DFT results

CdO2Zn (#156), neutral Cd-on-Zn antisite (site 3 of 3), relative to the pure elements, supercell of 36 atoms | DFT (LDA) (remark: doubtful: it includes the strain energy of another functional's geometry) | defect formation enthalpy ΔH_f: 0.68 eV